Simulation summary

Within DFT (PBE), SrTiTeO$_{6}$ [P312] is found to have a formation energy from the elements of -2.23 eV per atom.
Within PET-MAD, harmonic (on a structure that the potential relaxed and DFT didn't), Ag$_{5}$Pb$_{2}$O$_{6}$ [C2/m] is found to have a frequency of the softest zone-centre optic mode with a machine-learning interatomic potential (negative when imaginary) of -44 cm-1, a ML-potential frequency of the top Gamma-point phonon excluding the LO shift of 500 cm-1, a phonon ω$_{min}$ over cell-doubling q (ML potential, < 0 if imaginary) of -60 cm-1, a most negative phonon frequency (MLIP, 0 if no imaginary modes) of -60 cm-1 and a MLIP maximum phonon frequency of 503 cm-1.
Cs$_{2}$PtPo$_{2}$ [Immm] was studied in PET-MAD, harmonic (on a structure that the potential relaxed and DFT didn't), where its frequency of the softest zone-centre optic mode with a machine-learning interatomic potential (negative when imaginary) equals 36 cm-1, its ML-potential frequency of the top Gamma-point phonon excluding the LO shift equals 138 cm-1, its phonon ω$_{min}$ over cell-doubling q (ML potential, < 0 if imaginary) equals 19 cm-1, its most negative phonon frequency (MLIP, 0 if no imaginary modes) equals 0 cm-1, its MLIP maximum phonon frequency equals 138 cm-1 and its average vibrational frequency calculated with a machine-learned force field equals 70 cm-1.
UPdSn [P6$_{3}$mc] was studied in DFT (r2SCAN), where its volume equals 23.0 Å³ per atom.
Within hybrid DFT (HSE06), Na$_{5}$Sm$_{2}$NbO$_{8}$ [C2/m] (remark: 4f levels left out) is found to have a computed E$_{g}$^dir of 5.37 eV.
Within r2SCAN0, BeH$_{2}$B$_{2}$O$_{5}$ [C2] is found to have a computed E$_{g}$^dir of 8.09 eV, a calculated density of 1.78 g/cm^3 and an E$_{compound}$ − E$_{competing}$ phases of 111 meV per atom.
Within r2SCAN+rVV10 with independent particles and HSE06's gap, where absorption reaches 1 per μm, RbLu2F7 [Pmmn] (gap: HSE06, wavelength: 589, thickness: 500) is found to have an absorption onset (α = 1 μm⁻¹) of 9.51 eV.
KCa$_{2}$Ta$_{3}$O$_{10}$ [Amm2] was studied in DFT (r2SCAN), where its formation energy from the elements equals -3.14 eV per atom.